Q: What does r2SCAN+rVV10 give for orthorhombic CsNb$_3$O$_8$ (Cmcm, orthorhombic)?
A: The net magnetization is 0.00 μB/atom.

Q: What does r2SCAN+D3 give for BIBO (BiB$_3$O$_6$)?
A: The ΔE$_f$ is -2.31 eV/atom.

Task: estimate the r2SCAN+rVV10, calibrated result for K3SbBr6 (R-3).
Answer: isomer shift δ(¹²¹Sb) -9.92 mm/s

Task: estimate the LDA result for RbAgTa2O6 (Fm-3m).
Answer: volume 12.4 Å^3/atom

Q: What does r2SCAN give for cubic PdCu$_3$N (Pm-3m, cubic)?
A: The crystal density is 9.10 g/cc, the energy relative to competing phases is 131 meV per atom, the atomisation energy per atom is 4.07 eV/atom and the density of states at the Fermi level is 0.06 per eV per atom.

Task: estimate the PBEsol result for tetragonal double perovskite Ba$_2$YTaO$_6$ (temperature: 300).
Answer: phonon thermal conductivity κ$_{ph}$ in the best heat-conducting direction at 300 K (Boltzmann transport, PBEsol functional) 1.50 W/(m K), κ$_l$,avg (300 K, isotopically pure, BTE, PBEsol) 1.41 W/(m K), 4ph share of the total scattering rate of heat-carrying phonons in a PBEsol phonon BTE calculation at 300 K 23 % and MFP above which phonons contribute half of κ$_L$ at 300 K from the Boltzmann transport equation with PBEsol 1.1 nm

Task: estimate the the Wannier-Mott model (on r2SCAN's masses and permittivity) result for ZnGeN2 (I-42d).
Answer: Wannier-Mott exciton radius 22.4 Å and excitonic binding energy E$_B$ from the Mott–Wannier model 0.057 eV

Q: What does r2SCAN+rVV10 give for tetragonal Tl$_2$FeGaSe$_4$ (P-4m2, tetragonal)?
A: The volume is 25.4 Å^3/atom.

Q: What does HSE06 give for orthorhombic ScTaO$_4$ (Pnc2, orthorhombic)?
A: The calculated E$_{gap}$ is 5.27 eV.

Q: What does an independent-particle absorption spectrum (r2SCAN, shifted to HSE06's gap) give for trigonal Mg$_3$As$_2$?
A: The ion-clamped dielectric constant within the independent-particle approximation (IPA) is 9.10, the Δn(ω→0) in the IPA is 0.131, the zero-frequency IPA refractive index n(0) is 3.02, the variation of the optical absorption onset with polarisation is 0.49 eV and the calculated energy of the absorption threshold above the fundamental gap is 0.58 eV.

Task: estimate the r2SCAN result for trigonal Li$_6$Cu$_8$Al$_{15}$ (P-3m1, trigonal).
Answer: total solar absorptance of a smooth, flat surface 34 %, −ε$_1$/ε$_2$ at 633 nm 0.00, reflectivity at 633 nm 61 %, visible light transmittance of a film 10 nm thick 12 %, reflectance difference between polarizations at 633 nm 4 points and second-highest principal plasma energy divided by the highest 1

Q: What does r2SCAN give for monoclinic ZnGeAsP (Cc, monoclinic)?
A: The CBM effective mass is 0.20 m_e.